We ran SOGGA on a (010) slab of Cr2O3 (chromic oxide) (Immm) (slab thickness = 7.7 Å) (remark: not the ground state) and found that its magnetic moment is 1.20 Bohr magnetons per atom.

When a (11-20)-cut slab of GdB2 (gadolinium diboride) (approximately 8 Å thick) is calculated with PBEsol, the magnetic moment is 2.36 Bohr magnetons per atom.

We ran r²SCAN+rVV10 on Ti2MnSeS5 (Cm) and found that its magnetic moment is 0.33 Bohr magnetons per atom.

When a VK2Br6(111) slab (Fm-3m) (slab thickness = 5.9 Å) is calculated with HISS, the magnetic moment is 0.11 Bohr magnetons per atom.

When a Ni2PdCo(100) slab (I-4m2) (slab thickness = 3.6 Å) is calculated with HSE06 (remark: doubtful: the cells may be in different spin or electronic states, so their differences needn't come from the stated change), the magnetic moment is 1.14 Bohr magnetons per atom.

We ran r²SCAN+rVV10 on a Mn2TiO6(10-10) slab (P-31m) (slab thickness = 8.3 Å) (remark: not the ground state) and found that its magnetic moment is 0.67 Bohr magnetons per atom.

When Pd2Ni2CuRh (I4mm) is calculated with PBEsol, the magnetic moment is 0.22 Bohr magnetons per atom.

We ran optPBE-vdW on Co2Rh (P4/nmm) and found that its magnetic moment is 1.10 Bohr magnetons per atom.

When a Co2Sr3O4Cl2(101) slab (I4/mmm) (slab thickness = 7.6 Å) is calculated with r²SCAN, the magnetic moment is 0.46 Bohr magnetons per atom.

When MgMnF4 (C2/c) is calculated with PBEsol, the magnetic moment is 0.83 Bohr magnetons per atom.

When a PtFe3(100) slab (I4/mmm) (slab thickness = 3.7 Å) is calculated with HSE06 (remark: doubtful: the run may have ended in a false, metastable or unconverged electronic or spin state), the magnetic moment is 2.56 Bohr magnetons per atom.

When an orthorhombic lanthanum vanadium trioxide(100) slab (slab thickness = 5.5 Å) is calculated with PBEsol (remark: not the ground state), the magnetic moment is 0.40 Bohr magnetons per atom.